DFT results

When interstitial H in amorphous In-Ga-Zn oxide (In:Ga:Zn = 2:1:2) (Fermi level at the conduction band minimum, against ½H2) is calculated with r²SCAN (remark: a learned potential made the glass; the activation energy is too high, to judge by measurements), the standard deviation among samples of the sum E_f(most stable site) + long-range E_m, charge +1 is 0.10 eV. We ran HSE06 ΔSCF on r²SCAN+rVV10 geometries on a C atom (bonded to 2 H, N and C) of intact adsorbed HNEtMe on clean α-Al₂O₃(0001) surface (adsorption density 0.73 nm⁻²) and found that its C 1s core ionization energy (relative to the vacuum level of the surface with no adsorbate, calibrated using one experimental peak) is 291.70 eV.